Computed values

gaseous NbMe4⁺, cation of: tetramethylniobium by ωB97M-V//ωB97X-D3(BJ) → ground-state spin multiplicity 1